Calculated properties

HSE06@PBE run on rock-salt PbSe (Fm-3m), (110) surface, 4.4 Å film finished: calculated bandgap = 2.1 eV [measured: bulk PbSe (halite, Fm-3m): band gap = 0.27 eV]
PBE run on CdMg₃CaO₅ (Imm2) finished: calculated bandgap = 2.4 eV